Simulation summary

When a C atom (in a molecule with no bond to the surface; bonded to 2 H, N and C; one of 4 alike) of intact adsorbed Zr(NEtMe)4 on α-cristobalite SiO2(101) surface with 2.4 OSi(CH3)3 and 2.4 OH groups per nm² (0.61 nm⁻² coverage) is calculated with r2SCAN ΔSCF on r2SCAN+rVV10 geometries (remark: not checked against measurements; one of several forms of this termination), the shift in C 1s binding energy relative to C bonded to 2 H, N and C in gas-phase Zr(NEtMe)4 (TEMAZ) is -0.60 eV, the initial-state part of the C 1s shift (relative to C bonded to 2 H, N and C in gaseous Zr(NEtMe)4) is -0.10 eV and the final-state (screening) part of the C 1s shift (relative to C bonded to 2 H, N and C in gaseous Zr(NEtMe)4) is -0.50 eV.

We ran PBEsol ΔSCF on r2SCAN+rVV10 geometries on a C atom (in C3H9Si; bonded to 3 H and Si; C-Si 1.90 Å) of reacted SiMe3Cl (split into C3H9Si (on O) and Cl (on Hf)) on clean a-HfO2 slab (0.84 nm⁻² coverage) (remark: not checked against measurements; one small patch, and a learned potential made the glass; other products may be lower) and found that its C 1s XPS chemical shift vs. C bonded to 3 H and one Si in gas-phase TMCS is -0.64 eV.

When a C atom (in C6H16NSi; bonded to 3 H and C; one of 4 alike) of the adsorbed product of the step SiH3* → SiH2* + H* (earlier: SiH3(NiPr2) dissociates at its bond to NiPr2) on clean (0001) face of Al2O3 in the alpha phase (0.73 nm⁻² coverage) is calculated with r2SCAN ΔSCF on r2SCAN+rVV10 geometries (remark: not checked against measurements; the product may have lower forms), the ΔEB(C 1s) relative to C coordinated by 3 H and one C in SiH3(NiPr2) gas is -1.20 eV, the C 1s BE shift due to initial-state effects (ref. C bound to 3 H and C in SiH3(NiPr2) vapour) is -0.30 eV and the relaxation contribution to the C 1s chemical shift, referenced to carbon bonded to 3 H and one C in the free SiH3(NiPr2) molecule is -0.90 eV.

We ran r2SCAN ΔSCF on r2SCAN+rVV10 geometries on a C atom (in C14H17Ru; bonded to 2 H and C, and to 2 Ru of the surface) of the adsorbed product of the step Ru(EtCp)2 → C14H17Ru* + H* (Ru(EtCp)2 dissociates at a C-H bond of an ethyl's CH3) on clean Ru(0001) (0.99 nm⁻² coverage) (remark: not checked against measurements; the product may have lower forms) and found that its core-level C 1s binding-energy shift (relative to C bonded to H, 2 C and Ru in gaseous Ru(EtCp)2, the lower in binding energy of 2 such, after adding the adsorbate-free surface's work function) is -0.47 eV, its initial-state part of the C 1s shift (relative to C bonded to H, 2 C and Ru in gaseous Ru(EtCp)2, the lower in binding energy of 2 such, after adding the adsorbate-free surface's work function) is 2.04 eV and its final-state (screening) part of the C 1s shift (relative to C bonded to H, 2 C and Ru in gaseous Ru(EtCp)2, the lower in binding energy of 2 such, after adding the adsorbate-free surface's work function) is -2.51 eV.